DFT results

## InGeO2 (space group R-3m)
DFT-r2SCAN results
net spin moment: 0.0 Bohr magnetons per atom